Ti2WC2 (R3m), hafnium substituting for titanium (Hf_Ti) (3-fold site), 1 in 14 / BEEF-vdW / density of states N(E) averaged over approximately EF ± 0.4 eV: 0.348 states/eV per atom
Cu2HgSnSSe3 (Cm), indium substituting for tin (In_Sn), 1 in 4 / HSE / computed maximum bandgap in the neighbourhood of the Fermi energy: 0.503 eV / computed highest occupied to lowest unoccupied eigenvalue gap: 0.000 eV
MnRh2Al (Fm-3m), (110) slab, 8.4 Å film / GGA-PBEsol / γ_surf: 2.32 J/m2
ordered InP0.5As0.5 (Cc), neutral indium vacancy (V_In) (site 2 of 4), 32-atom cell, from the pure elements / GGA-PBEsol / formation energy E_f: 3.91 eV
Ti4SnPN2 (P-6m2), (11-20) slab, 7.8 Å film / r²SCAN / mean nearest-neighbour distance: 2.181 angstrom / film thickness (nucleus to nucleus): 6.865 angstrom / shortest nearest-neighbor distance: 1.957 angstrom
2H-TaSe2 (P63/mmc), C substituting for Se, 1 in 16 / HSE06+D3(BJ) / substitutional energy: 2.83 eV
HfS2 (R-3m), freestanding sheet, 2 layers / r2SCAN+D3(BJ) / electron effective mass: 0.44 m0
TiO (P-62m), tantalum substituting for titanium (Ta_Ti) (6-fold site), 1 in 18 / OFR2 / density of states N(E) averaged over approximately EF ± 0.4 eV: 0.386 states/eV per atom
B20 PdAl, (110) slab, 6.9 Å film / HSE / density of states N(E) averaged over approximately EF ± 0.2 eV: 0.311 states/eV per atom
Nb3V8Al (P3m1) / GGA-PBEsol / density of states N(E) averaged over approximately EF ± 0.4 eV: 1.123 states/eV per atom
SrTa4O11 (P6322), chromium substituting for tantalum (Cr_Ta) (site 1 of 2), 1 in 8 / GGA-PBEsol / substitutional energy: 5.23 eV
CaBe2Ge2-type YIr2Si2, neutral silicon vacancy (V_Si) (5-fold site), 30-atom cell, from the pure elements / r²SCAN (remark: doubtful: it includes the strain energy of another functional's geometry) / formation energy E_f: 3.94 eV
Hg6Zn5CdSe4Te8 (Fmm2) / SOGGA (remark: doubtful: it includes the strain energy of another functional's geometry) / alloy formation enthalpy from the Pmm2 parent compounds Hg3Zn3Se2Te4 and Hg3Cd3Se2Te4: 2.286 meV atom⁻¹
LiMoOsAl (F-43m), (110) slab, 4.3 Å film / MS-PBEl / density of states N(E) averaged over approximately EF ± 0.2 eV: 0.911 states/eV per atom
Fe2CoSn (F-43m) / r²SCAN / cell length a: 5.973 angstrom
CaMg6La (P-6m2) / HSE / density of states N(E) averaged over approximately EF ± 0.4 eV: 0.605 states/eV per atom
Cs2MoCl4I2 (I4/mmm), neutral chlorine vacancy (V_Cl), 36-atom cell / r²SCAN / avg. 1NN radial relaxation around the defect (+ outward, − inward): 0.105 angstrom / maximum host-atom displacement: 0.990 angstrom
MgY2Sc (P4mm), (110) slab, 9.9 Å film / r²SCAN / mean nearest-neighbour distance: 3.137 angstrom / film thickness (nucleus to nucleus): 7.675 angstrom / shortest nearest-neighbor distance: 2.965 angstrom
CsK2At3 (P-3m1) / r²SCAN / V/N: 52.7 Å³ per atom
Ta2NbCo9 (R-3m), (0001) slab, 12.3 Å film / PBEsol+DMFT / largest long-lived d-shell local moment in the paramagnetic state: 0.472 μ_B / max. d-shell μ_inst: 1.729 μ_B / effective mass enhancement: 1.644
Ti3TaN (Pm-3m), neutral nitrogen vacancy (V_N), 40-atom cell / r²SCAN / density of states N(E) averaged over approximately EF ± 0.4 eV: 0.672 states/eV per atom
W3Se4STe (P1) / vdW-DF3-opt2 (remark: doubtful: it includes the strain energy of another functional's geometry) / alloy formation enthalpy from the Cm parent compounds W3S5Te and W3Se5Te: 1.997 meV atom⁻¹
ordered CdSe0.625Te0.375 (Pm), chlorine substituting for selenium (Cl_Se) (site 1 of 5), 1 in 10 / HSE (remark: doubtful) / substitutional energy: 0.82 eV
Li3UO4 (I4/mmm), (100) slab, 4.4 Å film / r²SCAN / conduction band minimum below the vacuum level: 1.80 eV
Lu4Te3SO3 (C2) / r²SCAN / enthalpy of formation: -2.50 eV/atom
MgCrO4 (C2/m), neutral oxygen vacancy (V_O) (site 2 of 5), 24-atom cell / SCAN / net spin magnetization integrated over the cell: 2.001 μ_B / largest atomic spin magnetic moment: 1.906 μ_B
Ba2Au2SnAs (P-6m2) / r²SCAN / V/N: 29.9 Å³ per atom
K2MgH4 (I4/mmm), (001) slab, 20.1 Å film / HSEsol / ionisation energy: 4.19 eV
Ca2ZnO3 (Cmc21), (110) slab, 11.2 Å film / r²SCAN (remark: doubtful: the cells may differ in a second way, such as a distortion that only some of them made, so their differences needn't come from the stated change) / conduction band minimum below the vacuum level: 1.32 eV
Fe3Sn (P63/mmc) / HSE / computed band-gap energy: 0.00 eV
PdNi3 (P4/mmm), (110) slab, 5.5 Å film / GGA-PBEsol / vacuum work function: 5.02 eV
LaPt4 (I4/mmm) / PET-MAD-S 1.6 (machine-learned potential) / C11: 219.6 GPa / C12: 149.1 GPa / C13: 117.5 GPa / C33: 173.7 GPa / C44: -39.32 GPa / frequency of the highest optical mode at Γ in the computed cell: 196.6 cm-1